DFT results

crystal & symmetry & system & method & remark & result \\
\hline
ordered Hf$_{0.5}$Zr$_{0.5}$O$_2$ & Pc, No. 7 & interstitial N (N$_{\mathrm{i}}$), total spin moment of 0 μB in the +5 charge state and 1 μB in the +4 charge state, with a metastable structure in the +5 charge state & HSE06 & a lower electronic state was found; one charge is never the lowest (negative U); an unsure charge correction; a lower structure may be missing; such energies were too low in their lab check & vertical emission energy if radiative (electron capture at charge +5) 3.73 eV \\
gas-phase N$_2$H$_4$ addition to W((CH$_3$)$_3$CN)2(N(CH$_3$)$_2$)2 forming W((CH$_3$)$_3$CNH)((CH$_3$)$_3$CN)(N(CH$_3$)$_2$)2(NH$_2$NH) & - & - & r2SCAN-D4//ωB97X-D3(BJ) & not checked against measurements & activation enthalpy at 298 K (from separated reactants, singlet path) 63.4 kJ/mol \\
cubic Sc$_2$O$_3$ & Ia-3, No. 206 & interstitial Ni (Ni$_{\mathrm{i}}$) & r2SCAN with HSE06 band edges & a lower state may be missing; a further charge may be stable & lowest stable charge 0.00 e \\
hydrogenated amorphous silicon, with 10% H (modelled as H12Si108) & - & reaction Si-H + HCl → Si-Cl + H2 of one molecule with one Si-H bond, lowest found in a search over such bonds & PBE0-D3(BJ) on r2SCAN+rVV10 geometries & barely checked against measurements; a learned potential made the glass; some cells of the glass have a lower form; probably about 0.2 eV too low, to judge by coupled cluster on molecules; a higher saddle may lie on the way & transition-state energy (relative to the free gas and the empty glass) 0.57 eV \\